RPBE on r2SCAN geometries predicts that one impact of a neutral 50 eV Ar atom on clean Si(100)-p(2×2) asymmetric-dimer surface after addition of 13.5 F/nm² (incident along the surface normal, aim point 0.1 Å from the topmost Si, trajectory 1.30 Å from one F (0.8 Å above the top) and 1.50 Å from another F (0.6 Å above the top), T = 0 K) (remark: not checked against measurements; the slab is thin for this impact; one trajectory, not a mean) has a net impact-induced energy change after slab relaxation, counting departed species at rest and taking the unimpacted slab plus free projectile as zero of 6.68 eV.